crystal  space group  functional  formation energy [eV per atom]
cubic CaAlBr6  No. 225  PBEsol  -1.3
MgHg5Se6  R32  PBEsol  -0.3
monoclinic MnFeCo3Ni2Pd  No. 12  r2SCAN  -0.1
hexagonal TiZnSn  No. 194  MACE-MPA-0 (machine-learned potential)  -0.1
orthorhombic Ti4Ru3Al  No. 47  PBEsol  -0.6
orthorhombic InGa3N4  No. 25  RPA@r2SCAN  -0.4
tetragonal Cd4SSe2Te  No. 121  LDA  -0.5
orthorhombic AgSn2Sb  No. 74  PET-MAD-S 1.6 (machine-learned potential)  0.2